{"compound": "HfZrO4", "space_group": "P21/m", "method": "DFT (PBE)", "electron band mass [m₀]": 0.90}
{"compound": "SnCd₂Se₂Te", "space_group": "I4/mmm, no. 139", "method": "DFT (PBE)", "DOS within ~0.2 eV of EF [states/eV per atom]": 0.173}
{"compound": "SnTiSi₂O₈", "space_group": "Immm, no. 71", "method": "MACE-MPA-0 (machine-learned potential)", "G_VRH [GPa]": 135.2, "E_VRH [GPa]": 338.2, "Poisson's ratio (Hill)": 0.251, "longitudinal acoustic velocity (polycrystalline average) [km s⁻¹]": 9.028, "isotropic aggregate VS [km s⁻¹]": 5.209, "Debye temperature from elastic constants [K]": 806.3}
{"compound": "NiCo₃Mn", "space_group": "R3m, no. 160", "system": "at 6 GPa", "method": "DFT (PBEsol)", "atomic volume [Å^3/atom]": 10.0}